Formula & Space group & Case & Theory & Result \\
\hline
In$_{2}$AlMg & I$\bar{4}$m2, no. 119 & (001) in-plane biaxial strain of -3% & r2SCAN meta-GGA & density of states within about 0.2 eV of the Fermi level 0.376 states/eV per atom; mean Fermi velocity 13.64 10⁵ m/s; mean in-plane stress, positive in tension -0.961 GPa \\
Cu$_{3}$Ga & Pm$\bar{3}$m, no. 221 & - & LAK & density of states within about 0.2 eV of the Fermi level 0.285 states/eV per atom; mean Fermi velocity 11.28 10⁵ m/s \\
ZnPt$_{4}$La & F$\bar{4}$3m, no. 216 & - & BLYP & density of states within about 0.2 eV of the Fermi level 0.339 states/eV per atom \\
Zr$_{3}$SeTe$_{5}$ & P3m1, no. 156 & (0001) in-plane biaxial strain of -0.8% & HSE12 & density of states within about 0.2 eV of the Fermi level 0.119 states/eV per atom \\